NiCu2Pt [P4/mmm] by r2SCAN => C13 175.6 GPa, C33 253.6 GPa, C44 95.87 GPa, Poisson's ratio ν_H in the Hill approximation 0.357, polycrystalline longitudinal elastic wave velocity v_l 4.740 km s⁻¹, isotropic aggregate V_S 2.236 km s⁻¹